At the TM level, magnesium ruthenium arsenide (MgRuAs) (space group P4/nmm) shows an electronic density of states near the Fermi level (within about 0.4 eV) of 0.481 states/eV per atom.

At the HSE06 level, Nb substituting for Sc in Sc2MoAl3 (space group R-3m) (1 in 16) shows an electronic density of states near the Fermi level (within about 0.4 eV) of 0.511 states/eV per atom.

According to optB88-vdW, the Zr-In compound Zr<sub>2</sub>In<sub>9</sub> (space group P-3m1) has an electronic density of states near the Fermi level (within about 0.4 eV) of 0.456 states/eV per atom.

At the LDA (VWN) level, InSbTe<sub>3</sub> (space group P2/m) shows an electronic density of states near the Fermi level (within about 0.4 eV) of 0.403 states/eV per atom.

According to HISS, a neutral Rh-on-Ca antisite in Ca2Rh6B (space group Fm-3m) (36-atom cell) has an electronic density of states near the Fermi level (within about 0.4 eV) of 0.469 states/eV per atom.

According to LDA, the Ru-Ni compound Ru<sub>7</sub>Ni<sub>3</sub> (space group P-6m2) has an electronic density of states near the Fermi level (within about 0.4 eV) of 1.193 states/eV per atom, a spin polarization near the Fermi level of -7.69 % and a largest single-site spin moment (m<sub>max</sub>) of 0.308 μ_B.

At the r2SCAN level, a Bi<sub>Si</sub> center in beta-zirconium monosilicide (site fraction 1/12) shows an electronic density of states near the Fermi level (within about 0.4 eV) of 0.388 states/eV per atom.

At the HSE06 level, an In<sub>Au</sub> center in Nb-Au compound NbAu<sub>2</sub> (space group P6/mmm) (site fraction 1/18) shows an electronic density of states near the Fermi level (within about 0.4 eV) of 0.363 states/eV per atom.

According to BLYP, hafnium vanadium phosphide (HfV<sub>6</sub>P<sub>4</sub>) (space group P-6m2) has an electronic density of states near the Fermi level (within about 0.4 eV) of 0.865 states/eV per atom.

According to AM05, a neutral V<sub>Pt</sub> center in Pt-Cu-Al compound Pt<sub>2</sub>CuAl (space group I4/mmm) (32-site supercell) has an electronic density of states near the Fermi level (within about 0.4 eV) of 0.265 states/eV per atom.

At the PBEsol+SOC level, a Si<sub>C</sub> center (6-fold site) in uranium chromium carbide (UCrC<sub>2</sub>) (space group Pnma) (site fraction 1/16) shows an electronic density of states near the Fermi level (within about 0.4 eV) of 1.096 states/eV per atom.

At the HSE06 level, zirconium gold carbide (Zr<sub>3</sub>AuC) (space group Cmcm) shows an electronic density of states near the Fermi level (within about 0.4 eV) of 0.461 states/eV per atom.